Calculated properties

With r²SCAN, we obtain for GeHfPd5 (P4/mmm) an average Bader charge of Hf of 1.87 e, an average Bader charge of Pd of -0.46 e and an average Bader charge of Ge of 0.42 e.
Calculations on Au8In2Zn (Immm) with r²SCAN yield an Au 5d orbital occupancy per atom of 9.7, a centroid of the occupied Au 5d PDOS (EF = 0) of -4.62 eV, a Zn 3d orbital occupancy per atom of 10, a centroid of the occupied Zn 3d PDOS (EF = 0) of -7.79 eV, an In 5s orbital occupancy per atom of 1.4 and a centroid of the occupied In 5s PDOS (EF = 0) of -5.95 eV.
With HSE, we obtain for KAg2ReBr8 (P-1) a calculated direct gap Eg^dir of 0.54 eV.
Calculations on YAuZn2Al (Imm2) with r²SCAN yield an E_f of -0.55 eV/atom.